Task: estimate the transition-state theory on r²SCAN+rVV10 result for one HCl molecule in porous methylated silica glass (SiCOH) containing two CH3 groups per three Si (modeled by Si27C18O45H54) (bottleneck geometry for a single cell: centre to nearest atom of the empty glass 2.37 Å, shortest guest–glass separation H···H 2.27 Å) (remark: not checked against measurements; the glass is a bond-switching model; a lower path may be missing; uncertain by an order of magnitude or more; a real film may be far more permeable).
Answer: log10 of the permeability in mol/(m s Pa) (that cell's, dilute gas, 200 °C) -11.2 and log10 of the permeability in mol/(m s Pa) (that cell's, dilute gas, 400 °C) -11.7

Task: estimate the transition-state theory on r²SCAN+rVV10 result for one HF molecule in amorphous SiBCN with 8% H (modelled as Si28B24N54C8H10) (remark: not checked against measurements; the glass is a bond-switching model; may hold only below about 10^-2 Pa; for the intact gas, which may also react with the glass; may be too low, as a cell with no path isn't counted; uncertain by an order of magnitude or more; a real film may be far more permeable; in some cells the gas reacts beyond the saddle).
Answer: log10 of the permeability in mol/(m s Pa) (dilute gas, 25 °C, median over 3 cells) -13.2

Q: What does transition-state theory on r²SCAN on r²SCAN+rVV10 geometries give for one H2O molecule in amorphous Si44N62H26 (a model of SiN:H at 20 at.% H concentration) (remark: not checked against measurements; the glass is a bond-switching model; for the intact gas, which may also react with the glass; may be too low, as a cell with no path isn't counted; uncertain by an order of magnitude or more; a real film may be far more permeable; in some cells the gas reacts beyond the saddle)?
A: The log10 of the permeability in mol/(m s Pa) (dilute gas, 200 °C, median over 4 cells) is -32.5 and the log10 of the permeability in mol/(m s Pa) (dilute gas, 400 °C, median over 4 cells) is -27.5.

Task: estimate the transition-state theory on PBE0-D3(BJ) on r²SCAN+rVV10 geometries result for one HCl molecule in hybrid organosilica glass (SiCOH) with CH2 substituted for one in four bridging oxygens (simulation cell Si32C16O48H32) (remark: not checked against measurements; the glass is a bond-switching model; uncertain by an order of magnitude or more; a real film may be far more permeable; in some cells the top is approximate, as no saddle converged, or what the saddle joins is unconfirmed, or the barrier is only a lower bound for its path, or a lower path may be missing).
Answer: log10 of the permeability in mol/(m s Pa) (dilute gas, 200 °C, median over 5 cells) -22.2 and log10 of the permeability in mol/(m s Pa) (dilute gas, 400 °C, median over 5 cells) -20.0

Q: What does transition-state theory on r²SCAN+rVV10 give for one Ar atom in a-Si4O5N2 (remark: not checked against measurements; a learned potential made the glass; uncertain by an order of magnitude or more; a real film may be far more permeable)?
A: The log10 of the permeability in mol/(m s Pa) (dilute gas, 25 °C, median over 5 cells) is -50.7, the log10 of the permeability in mol/(m s Pa) (dilute gas, 200 °C, median over 5 cells) is -37.1, the log10 of the permeability in mol/(m s Pa) (dilute gas, 400 °C, median over 5 cells) is -30.2 and the log10 of the permeability in mol/(m s Pa) (dilute gas, 900 °C, median over 5 cells) is -23.2.

Q: What does transition-state theory on r²SCAN+rVV10 give for one CO molecule in BPSG with an atomic ratio B:P:Si = 3:2:14 (modeled as Si28B6P4O75) (diffusion bottleneck of a single cell, in an Si7B2O9 ring, centered 2.34 Å from the closest atom of the guest-free glass, closest contact d(C–O) = 2.61 Å) (remark: not checked against measurements; the glass is a bond-switching model; uncertain by an order of magnitude or more; a real film may be far more permeable)?
A: The log10 of the permeability in mol/(m s Pa) (that cell's, dilute gas, 25 °C) is -23.0, the log10 of the permeability in mol/(m s Pa) (that cell's, dilute gas, 200 °C) is -20.0, the log10 of the permeability in mol/(m s Pa) (that cell's, dilute gas, 400 °C) is -18.5 and the log10 of the permeability in mol/(m s Pa) (that cell's, dilute gas, 900 °C) is -16.8.

Task: estimate the transition-state theory on r²SCAN on r²SCAN+rVV10 geometries result for one CO molecule in organosilica glass (SiCOH) with equimolar CH3 and Si (model composition Si22C22O33H66) (remark: not checked against measurements; the glass is a bond-switching model; may be too low, as a cell with no path isn't counted; uncertain by an order of magnitude or more; a real film may be far more permeable; in some cells a lower path may be missing, or the top is approximate, as no saddle converged, or what the saddle joins is unconfirmed).
Answer: log10 of the permeability in mol/(m s Pa) (dilute gas, 25 °C, median over 4 cells) -21.7, log10 of the permeability in mol/(m s Pa) (dilute gas, 200 °C, median over 4 cells) -19.1 and log10 of the permeability in mol/(m s Pa) (dilute gas, 400 °C, median over 4 cells) -17.8

Task: estimate the transition-state theory on PBE0-D3(BJ) on r²SCAN+rVV10 geometries result for one CO molecule in amorphous SiO2 of low density (remark: not checked against measurements; the glass is a bond-switching model; uncertain by an order of magnitude or more; a real film may be far more permeable).
Answer: log10 of the permeability in mol/(m s Pa) (dilute gas, 25 °C, median over 5 cells) -13.7, log10 of the permeability in mol/(m s Pa) (dilute gas, 200 °C, median over 5 cells) -13.9, log10 of the permeability in mol/(m s Pa) (dilute gas, 400 °C, median over 5 cells) -13.9 and log10 of the permeability in mol/(m s Pa) (dilute gas, 900 °C, median over 5 cells) -13.9

Q: What does transition-state theory on r²SCAN+rVV10 give for one Cl2 molecule in organosilicate glass (SiCOH) with one methyl group to three Si (modelled as Si30C10O55H30) (at one cell's bottleneck, in a ring of 13 Si and 13 O atoms, centred 1.66 Å from the nearest atom of the undisturbed glass, closest contact Cl to H 2.61 Å) (remark: not checked against measurements; the glass is a bond-switching model; a lower path may be missing; uncertain by an order of magnitude or more; a real film may be far more permeable)?
A: The log10 of the permeability in mol/(m s Pa) (that cell's, dilute gas, 200 °C) is -23.0 and the log10 of the permeability in mol/(m s Pa) (that cell's, dilute gas, 400 °C) is -20.7.

Q: What does transition-state theory on r²SCAN+rVV10 give for one NO molecule in hydrogenated a-C containing 36 atom % H (C96H54 supercell) (at the bottleneck of one simulation cell, centered 1.7 Å from the nearest atom of the unperturbed glass, shortest guest–host contact N···H 1.81 Å) (remark: not checked against measurements; the glass is a bond-switching model; the search can miss sites where the gas takes an electron or reacts; uncertain by an order of magnitude or more; a real film may be far more permeable)?
A: The log10 of the permeability in mol/(m s Pa) (that cell's, dilute gas, 200 °C) is -23.3 and the log10 of the permeability in mol/(m s Pa) (that cell's, dilute gas, 400 °C) is -20.8.

Task: estimate the transition-state theory on r²SCAN+rVV10 result for one H2O molecule in amorphous SiO_x (x = 1.75) in a supercell of composition Si40O70 (at one supercell's bottleneck, ringed by 7 Si and 6 O atoms and centred 2.37 Å from the nearest atom of the empty host, with a closest H–O contact of 1.94 Å) (remark: not checked against measurements; the glass is a bond-switching model; uncertain by an order of magnitude or more; a real film may be far more permeable).
Answer: log10 of the permeability in mol/(m s Pa) (that cell's, dilute gas, 200 °C) -15.4, log10 of the permeability in mol/(m s Pa) (that cell's, dilute gas, 400 °C) -15.2 and log10 of the permeability in mol/(m s Pa) (that cell's, dilute gas, 900 °C) -14.9

Task: estimate the transition-state theory on r²SCAN+rVV10 result for one He atom in Si32P4O74 supercell representing PSG with Si/P = 8 (diffusion bottleneck of a single cell, in an Si9P1O10 ring, centered 2.21 Å from the closest atom of the guest-free glass, closest contact d(He–O) = 2.41 Å) (remark: not checked against measurements; the glass is a bond-switching model; uncertain by an order of magnitude or more; a real film may be far more permeable).
Answer: log10 of the permeability in mol/(m s Pa) (that cell's, dilute gas, 25 °C) -16.5, log10 of the permeability in mol/(m s Pa) (that cell's, dilute gas, 200 °C) -15.2, log10 of the permeability in mol/(m s Pa) (that cell's, dilute gas, 400 °C) -14.6 and log10 of the permeability in mol/(m s Pa) (that cell's, dilute gas, 900 °C) -13.9